Computed values

| compound | case | theory | atom-projected moment m of the V atoms closest to the surface [Bohr magnetons] |
|---|---|---|---|
| bavsiite (BaVSi₂O₇) | (101) facet, terminated by O over O and V | r2SCAN+U | 0.70 |